formula; case; theory; remark; Hf 4f7/2 binding energy (referenced to the vacuum level of the adsorbate-free surface, calibrated to one measured line) [eV]
surface-fluorinated (-111)-oriented monoclinic HfO2 (fluorine areal density 18.3 nm⁻²); "surface Hf atom (bonded to 4 F and O, and to C of the adsorbate; 0.2 Å below the adsorbate-free surface's top heavy atom) beside reacted InMe3 (split into C2H6In (on F) and CH3 (on Hf)), adsorbate coverage of 0.76 per nm²"; PBEsol ΔSCF on r²SCAN+rVV10 geometries; "its lab check passed, but had no case like this; the surface is metastable, as it has a lower form; its calibration, in a metal, may not carry over; other products may be lower; less sure for a transition metal in a compound"; 23.95
(101)-oriented α-cristobalite SiO2 with a single-silanol surface concentration of 4.9 × 10¹⁴ cm⁻²; "Hf atom (in C10H12HfLaO3; bonded to 3 O, and to 2 O of the surface) of the adsorbed product of the step Hf-O-H* + LaCp3 → Hf-O-La(C5H5)2* + CpH (earlier: HfCl4 binds at O-H and loses Cl as HCl, then H2O replaces the grafted group's Cl with OH, releasing HCl (three times)), adsorbate coverage of 0.61 per nm²"; r²SCAN ΔSCF on r²SCAN+rVV10 geometries; "its lab check passed, but had no case like this; its calibration, in a metal, may not carry over; the product may have lower forms; less sure, as electrons probably drifted into a level that the hole pulls down; less sure for a transition metal in a compound"; 22.48
hydroxylated monoclinic ZrO2(-111), with 4.5 bridging OH per nm²; "Hf atom (in Cl2HHfO; bonded to O and 2 Cl, and to 3 O of the surface) of the adsorbed product of the step O-HfCl3* + H2O → O-HfCl2(OH)* + HCl (earlier: HfCl4 binds at O-H and loses Cl as HCl), coverage 0.75 per nm²"; PBEsol ΔSCF on r²SCAN+rVV10 geometries; "its lab check passed, but had no case like this; its calibration, in a metal, may not carry over; the product may have lower forms; less sure for a transition metal in a compound"; 20.67
(0001)-oriented β-Si3N4 with surface concentrations of 6.0 × 10¹⁴ NH2/cm² and 6.0 × 10¹⁴ NH/cm²; "Hf atom (in C4H14HfN3; bonded to 3 N, and to 2 N of the surface) of the adsorbed product of the step N-Hf(NMe2)3* + NH3 → N-Hf(NH2)(NMe2)2* + HNMe2 (earlier: Hf(NMe2)4 binds at N-H and loses NMe2 as HNMe2), adsorbate coverage of 0.67 per nm²"; HSE06 ΔSCF on r²SCAN+rVV10 geometries; "its lab check passed, but had no case like this; its calibration, in a metal, may not carry over; the product may have lower forms; less sure for a transition metal in a compound"; 19.05
amorphous Al2O3 with a surface OH density of 7.2 nm⁻²; Hf atom (bonded to 4 Br, and to 3 O of the surface) of intact adsorbed HfBr4, adsorbate coverage of 0.90 per nm²; PBEsol ΔSCF on r²SCAN+rVV10 geometries; "its lab check passed, but had no case like this; one small patch, and a learned potential made the glass; the surface is metastable, as it has a lower form; its calibration, in a metal, may not carry over; a bond of the surface opens; less sure for a transition metal in a compound"; 21.67